DFT results

crystal, symmetry, case, theory, remark, result
K2NaO8Ta, I-42m, -, optB88-vdW+U, -, volume 14.0 Å³ per atom
HgMg3S4, P-43m, under biaxial strain of +2% in the (110) plane, PBEsol+D4, without LO-TO splitting, highest Γ-point phonon frequency 342 cm^-1
beta-Sn, I41/amd, -1% uniaxial strain along [001], PET-MAD-S 1.6 (machine-learned potential), -, wavenumber of the lowest-lying optical phonon at the Brillouin zone centre (negative if imaginary) 39.14 cm^-1
S8Sc3Y, P1, -, r2SCAN, -, calculated band gap Eg 1.77 eV
Al3Ga2N3P2, R3m, pressure: 5 GPa, PBEsol, -, volume 13.6 Å³ per atom
CuGeSr2, Amm2, -, WC, -, average DOS within approximately ±0.2 eV of the Fermi level 0.591 states/eV per atom; mean magnitude of the group velocity on the Fermi surface 3.480 10⁵ m/s
HfZr3O, Pm-3m, -, BEEF-vdW, -, enthalpy of formation -1.10 eV per atom
GaAlSTe2, Cc, -, MS2, -, calculated band gap Eg 2.22 eV